Calculated properties

| Compound | System | Functional | Length of the newly formed Si-Sb bond in the product [Å] | Length of the newly formed Si-Al bond in the product [Å] |
|---|---|---|---|---|
| clean (110)-oriented AlSb surface | reaction Si2H6(g) → SiH3* + SiH3* (dissociative adsorption; SiH3 goes to the Sb atom and SiH3 to the Al atom) at two bonded surface atoms (bare Al and bare Sb), 1.61 nm² surface cell | r²SCAN+rVV10 | 2.55 | 2.45 |